| formula | system | functional | remark | result |
|---|---|---|---|---|
| amorphous indium-zinc oxide (1:1 In:Zn) | O atom (of those within 4 Å) whose 1s level changes most at an O vacancy (charge +2) | LAK with a full core hole on r2SCAN geometries | such values missed their lab check; a learned potential made the glass; some sites aren't minima in HSE06; some sites include a lasting rearrangement of the glass | mean O K-edge onset energy of the 8 sites coordinated by 3 In and 1 Zn (at a cross section of 0.25 Mb, 1 eV broadening, aligned to the experimental ZnO peak) 531.32 eV; mean O K-edge onset energy of the 6 sites coordinated by 1 In and 3 Zn (at a cross section of 0.25 Mb, 1 eV broadening, aligned to the experimental ZnO peak) 531.42 eV; center of gravity of the O K-edge absorption from 528 to 548 eV (mean of 32 sites, 1 eV broadening, energy scale calibrated to the measured ZnO peak) 538.25 eV; lowest O K-edge XAS centroid among 32 sites (528–548 eV window, 1 eV broadening, aligned to the experimental peak of ZnO) 537.67 eV; O K-edge XANES centroid energy (max. of 32 sites, range 528–548 eV, broadening 1 eV, calibrated to the expt. ZnO peak) 538.72 eV; O K-edge centroid scatter (1σ, 32 sites) 0.26 eV |
| amorphous In-Ga oxide (In:Ga = 3:1) | O atom (bonded to 3 In; 3.64 Å from the defect) at interstitial H (charge +1; as a hydroxyl; nearest metals In at 2.5 Å, In at 2.7 Å, In at 2.9 Å, In at 3.2 Å and In at 3.3 Å) | DFT (r2SCAN) | not checked against measurements; a learned potential made the glass; without the cell's charged background, about 0.2 eV higher per unit of positive charge; with the core hole its sign may differ | O 1s XPS binding energy shift (initial-state approximation) referenced to the mean of all O sites in the defect-free film -0.27 eV; initial-state O 1s core-level binding energy shift relative to the same atom in the defect-free structure 0.02 eV |
| CH2OH(ads) → CH2(ads) + OH(ads) on mixed-terminated (Al/Ru) RuAl(110) | - | r2SCAN+rVV10//rev-vdW-DF2 | the same calculation in rev-vdW-DF2 missed its lab check; the slab's lower magnetic state isn't used | transition-state energy relative to the adsorbed reactant 0.18 eV |
| amorphous phase of In-Ga-Zn-O with 10:1:1 cation stoichiometry | O atom (of a hydroxyl; neighbours Zn at 2.02 Å (which has 4 O), In at 2.31 Å (6 O), In at 2.33 Å (6 O); H at 0.968 Å; 0.97 Å from the defect) at an O vacancy holding two H (charge +2; as one H on metal and a hydroxyl; the missing O was bonded to 2 Ga and 1 Zn; nearest metals Ga at 1.8 Å, Zn at 1.9 Å, Ga at 2.8 Å, Ga at 3.2 Å and In at 3.5 Å) | DFT (r2SCAN) | not checked against measurements; a learned potential made the glass; without the cell's charged background, about 0.2 eV higher per unit of positive charge; with the core hole its sign may differ | O 1s XPS binding energy shift (initial-state approximation) referenced to the mean of all O sites in the defect-free film 1.01 eV; initial-state O 1s core-level binding energy shift relative to the same atom in the defect-free structure 1.77 eV |
| reaction Pt(CH2CHCH2)2* → Pt(CH2CHCH2)* + CH2CHCH2* on Si-terminated PtSi(011) (axes b < a < c) precovered with 17.7 Pt per nm² | 1.58 nm² of surface per periodic cell | optB88-vdW//rev-vdW-DF2 | the same calculation in rev-vdW-DF2 missed its lab check on clean surfaces' barriers; the surface itself rearranges | transition-state energy relative to the adsorbed reactant 0.16 eV; transition-state energy referenced to the vapor-phase reactant -3.20 eV |
| AlN | substitutional P impurity at the N site, spin magnetic moments of 1 and 0 μB in charge states +1 and 0, respectively | HISS | such values missed their lab check | vertical emission energy for radiative electron capture at charge state +1 4.34 eV; vertical optical ionization energy, electron to the conduction band, initial charge state 0 6.11 eV; vertical emission energy for radiative hole capture at charge state 0 0.50 eV; optical ionization energy (vertical) for hole detrapping from charge +1 2.28 eV |
| initially bare GaN(10-10), after replacing 1.0 N per nm² by 3 Br each | 0.99 nm² cell | r2SCAN+rVV10 | - | mean QTAIM (Bader) atomic charge of added Br bonded to 1 Ga -0.54 e; mean length of the Br-Ga bonds formed by added Br with Ga coordination number 1 2.301 Å |
| bare Al(111) | C atom (in C4F4; bonded to F and 2 C; C-F 1.34 Å, C-C 1.35 to 1.48 Å) of reacted hexafluorobutadiene (split into 2 × F (on Al) and C4F4 (on Al)), coverage 0.91 per nm² | PBEsol ΔSCF on r2SCAN+rVV10 geometries | not checked against measurements; other products may be lower | core-level C 1s binding-energy shift (relative to C bonded to 2 C and F in gaseous C4F6, after adding the adsorbate-free surface's work function) -4.55 eV |
| amorphous In-Zn oxide (In:Zn = 5:1) | O atom (bonded to 4 In; 2.83 Å from the defect) at interstitial H (charge -1; as H on metal; nearest metals In at 1.9 Å, In at 2.0 Å, In at 2.9 Å, In at 3.1 Å and In at 3.3 Å) | DFT (r2SCAN) | not checked against measurements; a learned potential made the glass; usually not the lowest form at this charge; includes a lasting rearrangement of the glass; without the cell's charged background, about 0.2 eV higher per unit of positive charge; with the core hole its sign may differ | O 1s XPS binding energy shift (initial-state approximation) referenced to the mean of all O sites in the defect-free film 0.53 eV; initial-state O 1s core-level binding energy shift relative to the same atom in the defect-free structure 0.34 eV |
| adsorbate-free α-Al2O3(1-102) | ordered monolayer of the carboxylic acid C7H6O2 (R-COOH → RCOO* + H*, R = phenyl, H* on a surface anion) | optB88-vdW on rev-vdW-DF2 geometries | this kind of calculation missed its lab check | energetically most favourable coverage on a per-molecule basis, of 2.74 and 4.11 4.11 molecules/nm² |
| SiHOC(CH3)(CHC(CH3)(O)) on Rh(100) | - | rev-vdW-DF2 | some starts fell apart, so it may be short-lived | d_Si–H of the adsorbed species 1.51 Å |
| gas-phase dissociative electron attachment e⁻ + WCl5(NEt2) → WCl4(NEt2)⁻ + Cl | - | r2SCAN-D4//ωB97X-D3(BJ) | not checked against measurements | thermodynamic energy threshold E_thr at 0 K -0.11 eV |
| SiO2 on Si0.75Ge0.25(001) strained to Si | Si dangling bond (backed by two Si and one Ge, a model of the Pb1 centre) with P in place of the Si near the interface, 1.0 Å into the Si0.75Ge0.25 from interface 1 | DFT (r2SCAN) | one site in one model; not checked against measurements | passivation reaction energy (negative if exothermic) exchanging atoms with black P and Si (Fermi level at mid-gap of Si0.75Ge0.25) -1.44 eV |
| aqueous [Cu(C5H7O2)2(H2O)2] | octahedral, doublet, ligand bound by 4 carbonyl O; ligand, in any protonation state: acetylacetonate | B3LYP-D4/C-PCM with no outer waters | - | bond length between Cu and the ligand's carbonyl O 1.966 Å; copper–water bond length 2.551 Å |
| Cl(ads) on NiSi2(111) (Si termination, O precoverage 7.8 nm⁻²) | 1.15 nm² of surface per periodic cell | rev-vdW-DF2 | the surface itself rearranges; the layer rearranges into a lower form than its reference; an adsorbed state may be short-lived; the layer has a lower arrangement that the search missed; the search may have missed a lower arrangement of the layer; may include a further rebuilding of the surface | Bader net charge Q_ads -0.68 e; work function shift upon adsorption 0.03 eV; largest harmonic frequency of the adsorbed species 332 1/cm |
| 4H-CSi | Sc-O pair (Sc(Si)–O(i)), minimum-energy configuration at every charge state | hybrid DFT (HSE06) | not checked against measurements | lowest principal elastic dipole moment at charge 0 (positive sign: defect expands the lattice) 10.7 eV; intermediate eigenvalue of the elastic dipole tensor in charge state 0 (positive for lattice expansion) 26.4 eV; highest principal component of the elastic dipole tensor, P_max (charge state 0, positive for expansion of the host) 44.2 eV |